First-principles data

formula & space group & system & functional & remark & result & measured \\
\hline
chalcopyrite cadmium silicon diarsenide & I-42d & $\mathrm{Mo_{Cd}}$, 25% Mo & DD-PBE0 & - & calculated gap between filled and empty levels 0.000 eV & - \\
Cu2TlAlS4 & I-4 & - & HSE06 & - & volume 20.4 Å³ per atom & - \\
La5 O12 Si2 & C2/m & - & PBEsol & - & volume 14.1 Å³ per atom & - \\
CsCl-type DyCd & - & - & PBEsol & - & net magnetic moment 2.34 μB per atom & - \\
Al2 O7 Si2 & - & (010)-oriented slab, about 12 Å thick (on the ordered crystal's own axes), with Sc for the outermost Al & HSE06 & - & calculated smallest direct gap 5.537 eV & - \\
Cr1 Mo1 N4 W2 & P-6m2 & (11-20) surface, 7.0 Å film & HSEsol & - & calculated band gap 0.00 eV & - \\
Al4 Co1 Ni3 & Pmmm & $\mathrm{Au_{Ni}}$ (site 2 of 2), 1 in 12 & r²SCAN & - & spin polarisation near the Fermi level -15.70 %; largest spin moment on one atom 0.966 μB & - \\
Li1 O6 Sc1 Ti2 & Pmc2$_{1}$ & $\mathrm{Mg_{Li}}$, 1 in 4 & PBEsol & - & net spin moment of the cell 1 μB; largest spin moment on one atom 0.119 μB & - \\
Ca2 Hg1 I4 & R-3m & two-dimensional crystal, 2 layers & HSE06 & - & mean electron effective mass 0.52 electron masses & - \\
Bi3 O1 Se3 & P6$_{3}$/m & (0001) surface, 6.0 Å film & PBEsol & - & density of states within about 0.2 eV of the Fermi level 0.693 states/eV per atom & - \\
TaNb2Si6 & C222 & (001) surface, 13.1 Å film & PBEsol & - & density of states within about 0.2 eV of the Fermi level 0.614 states/eV per atom & - \\
H6AlO4I & C2/c & Ga substituting for Al, 1 in 4 & evGW@r2SCAN & - & calculated widest gap near the Fermi level 7.702 eV; calculated gap between filled and empty levels 7.702 eV & - \\
InGaAl2N4 & I-42m & neutral Al vacancy, 32-atom cell & DD-RSH-CAM & - & calculated gap between filled and empty levels 0.000 eV & - \\
Ga2 Ge4 La3 & C2/m & (010) surface, 8.5 Å film & HISS & - & density of states within about 0.2 eV of the Fermi level 0.292 states/eV per atom & - \\
Ag5 Au6 Sn1 & C2/m & (010) surface, 8.7 Å film & HSE06 & doubtful: it includes the strain energy of another functional's geometry & surface energy 0.91 J/m² & - \\
Cl6 Cs1 Mg1 Tl1 & P312 & (11-20) surface, 13.3 Å film & HSE06 & - & calculated smallest direct gap 3.172 eV & - \\
In1 S1 Sc2 & R-3m & (11-20) surface, 3.5 Å film & r2SCAN+D3(BJ) & - & density of states within about 0.2 eV of the Fermi level 0.959 states/eV per atom & - \\
Au1 Pd1 Si2 Sr1 & I-4m2 & $\mathrm{Ge_{Si}}$, 1 in 10 & PBEsol & - & density of states within about 0.4 eV of the Fermi level 0.434 states/eV per atom & - \\
Sc2Se3 & - & Pb substituting for Sc in a sheet, 1 in 14 & HISS & doubtful & ionization potential 7.04 eV & - \\
Pb4 S1 Se1 Te2 & Cm & (010) surface, 11.0 Å film & vdW-DF3-opt1 & doubtful: it includes the strain energy of another functional's geometry & surface energy 0.51 J/m² & - \\
B1 magnesium monoxide & - & - & WC & - & calculated band gap 4.78 eV & band gap 7.8 eV (direct) \\
Nb3 Se4 & P6$_{3}$/m & (0001) surface, 5.1 Å film & r²SCAN & - & work function 4.40 eV & - \\
gamma′-Ni3Al & Pm-3m & (311) surface, 6.4 Å film & PBEsol & - & surface energy 2.65 J/m² & - \\
Mg4 Zr5 & I4/mmm & (100) surface, 14.1 Å film & r²SCAN & - & density of states within about 0.2 eV of the Fermi level 1.087 states/eV per atom & - \\
Hf1 P1 V2 & Cmcm & (100) surface, 8.3 Å film & MACE-MPA-0 (machine-learned potential) & - & surface energy 2.37 J/m² & - \\
In2Ga2S3Te & Pm & - & HSE06 & - & calculated widest gap near the Fermi level 1.655 eV; calculated gap between filled and empty levels 1.655 eV & - \\
Cd2 Mg1 O3 & Cc & (010) surface, 5.2 Å film & HISS & - & ionization potential 6.93 eV & - \\
molybdenum hemicarbide & Pnnm & (010) surface, 13.0 Å film & BEEF-vdW & - & density of states within about 0.2 eV of the Fermi level 0.674 states/eV per atom & - \\
F2 H2 Hg1 Mg1 O2 & Pm & - & HSE06 & - & mean electron effective mass 0.47 electron masses & - \\
AuTlS2 & P4/mbm & (100) surface, 3.7 Å film & r2SCAN+SOC & - & surface energy 0.22 J/m² & - \\
Al3 Ca2 Si4 & P2$_{1}$ & $\mathrm{La_{Ca}}$ (site 1 of 2), 1 in 8 & r²SCAN & - & density of states within about 0.4 eV of the Fermi level 0.344 states/eV per atom & - \\
Al2 B1 P3 & Cm & - & HSE06 & - & calculated widest gap near the Fermi level 1.648 eV; calculated gap between filled and empty levels 1.648 eV & - \\